DFT results

According to DFT-HSE06, the Hg$_{2}$CdSeTe$_{2}$(100) surface (Imm2, no. 44) (6.8 Å thick film) (remark: doubtful: it includes the strain energy of another functional's geometry) has a surface formation energy of 0.20 J m⁻².
According to DFT-r2SCAN, Ga at the In position ($\mathrm{Ga_{In}}$) in delafossite copper indium oxide (substituted fraction x = 1/7) has a substitution energy E$_{sub}$ of -0.44 eV.
According to r2SCAN+SOC, Cd at the In position ($\mathrm{Cd_{In}}$) in ordered In$_{0.2}$Al$_{0.8}$P$_{0.6}$Sb$_{0.4}$ (R3m, no. 160) (substituted fraction x = 1/4) has a substitution energy E$_{sub}$ of 0.53 eV.
At the SevenNet-l3i5 (machine-learned potential) level, Ta2RuCoNi4 (Cmmm) shows a G$_{H}$ of 64.48 GPa, a modulus of elasticity (Hill average) of 176.4 GPa, a frequency of the highest optical mode at Γ in the computed cell of 268.7 cm⁻¹, a formation energy referenced to the Cmmm phases of Ta$_{2}$RuCo$_{5}$ and Ta$_{2}$RuNi$_{5}$ of 2.170 meV atom⁻¹, a VRH Poisson's ratio of 0.368 and an isotropic aggregate V$_{P}$ of 5.026 km s⁻¹.